Simulation summary

Formula; Symmetry; Case; Method; Remark; Result; measured
Tl₂MgZnH₆; Fm-3m, no. 225; -; mBJ; -; calculated minimum direct energy gap 2.383 eV; -
Ti₂TaMo₃; Cmmm, no. 65; (001) in-plane biaxial strain of -2%; vdW-DF-C09; -; DOS within ~0.2 eV of EF 1.153 states/eV per atom; -
Hf₃Zr₂N₅; R-3m, no. 166; -; PET-MAD-S 1.6 (machine-learned potential); -; minimum optical phonon frequency ω_min at the Γ point (imaginary modes negative) 81.09 cm^-1; -
In₃GaAsSb₃; Amm2, no. 38; -; PET-MAD-S 1.6 (machine-learned potential); -; volume 31.7 Å³/atom; -
FePt₂Ni₅; P4/mmm, no. 123; -; EAM (force field); -; "G_VRH 63.93 GPa; modulus of elasticity (Hill average) 173.5 GPa; elastic tensor component C11 316.8 GPa; elastic tensor component C12 113.5 GPa; elastic tensor component C13 179.6 GPa; elastic tensor component C33 241.9 GPa"; -
CdGeN₂; P3m1, no. 156; -; MACE-MPA-0 (machine-learned potential); -; formation energy per atom 0.24 eV per atom; -
2H-ScCuO₂; -; -; DFT (PBEsol); without LO-TO splitting; top zone-centre optical mode 740 cm^-1; -
Fe7PdB4; Amm2; at 2.5 GPa; DFT (PBE); -; "DOS within ~0.4 eV of EF 0.712 states/eV per atom; spin polarisation in the vicinity of the Fermi level -22.04 %; largest single-site spin moment (m_max) 2.157 μ_B"; -
ZnSiO₃; C2/m, no. 12; -; DFT (PBE); -; "G_VRH 59.74 GPa; modulus of elasticity (Hill average) 159.9 GPa; polycrystalline Poisson's ratio ν (Hill average) 0.338; polycrystalline P-wave velocity 7.144 km/s; polycrystalline shear wave velocity 3.531 km/s"; -
In₂GaN₃; Imm2, no. 44; -; PBE+D3(BJ); doubtful: the gap is so narrow that the bands may be crossed or inverted; calculated minimum direct energy gap 0.067 eV; -
In₄NP₂Sb; P-4m2, no. 115; -; PET-OMat-S (machine-learned potential); -; "elastic tensor component C44 32.11 GPa; polycrystalline Poisson's ratio ν (Hill average) 0.319; Vickers hardness (empirical model) 3.691 GPa; polycrystalline P-wave velocity 4.149 km/s; polycrystalline shear wave velocity 2.139 km/s; Debye temperature from elastic wave velocities 242.2 K"; -
Zr2TiGeO8; Cm; +3% biaxial strain in the (100) plane, other dimensions held; DFT (PBEsol); doubtful; harmonic mean of the directional hole effective masses 6.902 m_0; -
Si2SnGe; P-4m2; -; WC; -; volume 24.1 Å³/atom; -
Ga4AlBAs6; Cm; -; MACE-MPA-0 (machine-learned potential); -; bulk modulus B 69 GPa; -
Bi₃AlO₆; R3, no. 146; (0001) in-plane biaxial strain of +1.5%; DFT (PBE); -; volume 14.8 Å³/atom; -
TaNiSi; F-43m, no. 216; -; MACE-MPA-0 (machine-learned potential); -; "G_VRH 81.82 GPa; modulus of elasticity (Hill average) 219.8 GPa; elastic tensor component C11 340.6 GPa; elastic tensor component C12 179.6 GPa; elastic tensor component C44 82.71 GPa; polycrystalline Poisson's ratio ν (Hill average) 0.343"; -
VSnS₄; P2/m, no. 10; (100) in-plane biaxial strain of -3%; PBE+D3(BJ); -; "maximum first-shell V–neighbour separation r_max 2.378 Å; (100) out-of-plane strain 3.398 %"; -
AgMg₂GaSe₄; Pmn2₁, no. 31; (010) in-plane biaxial strain of +1.2%; r²SCAN+D4; -; "strain-induced change in total energy 1.820 meV per atom; avg. in-plane stress (+ = tension) 0.957 GPa"; -
MgZnSe₂; R-3m, no. 166; -; PET-MAD-S 1.6 (machine-learned potential); -; minimum optical phonon frequency ω_min at the Γ point (imaginary modes negative) 64.38 cm^-1; -
Co₂Ni; I4/mcm, no. 140; -; PET-OMat-S (machine-learned potential); without LO-TO splitting; top zone-centre optical mode 407 cm^-1; -
GeC₃O₈; C2, no. 5; -; DFT-LDA; -; electron effective mass 0.91 m_0; -
Na₄RuIrO₆; C2, no. 5; under uniaxial strain of +0.5% in the [100] direction; MACE-MPA-0+D3(BJ) (machine-learned potential); -; "strain-induced change in total energy 0.128 meV per atom; applied uniaxial stress (σ > 0 for tension) 0.723 GPa"; -
Mg₃Zn₅O₈; Pm, no. 6; -; vdW-DF2; -; formation energy per atom -2.23 eV per atom; -
AgCu₄NiSn₂; R3m, no. 160; -; DFT (PBE); -; DOS within ~0.2 eV of EF 0.309 states/eV per atom; -
NiCuAl₂; P4/mmm, no. 123; -; DFT (PBE); -; formation energy per atom -0.44 eV per atom; -
Li₂VNbO₆; R-3, no. 148; -; DFT (PBE); -; minimum optical phonon frequency ω_min at the Γ point (imaginary modes negative) -345.3 cm^-1; -
Hf₅NbC₆; C2/m, no. 12; (001) in-plane biaxial strain of +1%; r2SCAN meta-GGA; doubtful; strain-induced change in total energy 4.356 meV per atom; -
ZrTi₂PdSi₄; Pm, no. 6; under uniaxial strain of +3% in the [010] direction, other dimensions fixed; DFT (PBEsol); -; "mean NN distance 2.502 Å; shortest Ti–X distance (X in the first shell) 2.528 Å; maximum first-shell Ti–neighbour separation r_max 2.788 Å"; -
Mn₃AlC; Pm-3m, no. 221; spins antiparallel between neighbouring (111) planes; rSCAN; -; "DOS within ~0.4 eV of EF 0.707 states/eV per atom; largest single-site spin moment (m_max) 1.974 μ_B"; Mn3AlC (perovskite type, Pm-3m): ordered moment = 1.25 μB (for Mn)
PbZn₂PAs; P4mm, no. 99; -; PET-OMat-S (machine-learned potential); without LO-TO splitting; top zone-centre optical mode 216 cm^-1; -
BaB2ZrO6; R-3; -3% biaxial strain in the (0001) plane; PW91; doubtful; harmonic mean of the directional hole effective masses 2.442 m_0; -
Pd5Al3; Pbam; -; r2SCAN meta-GGA; -; DOS within ~0.4 eV of EF 0.298 states/eV per atom; -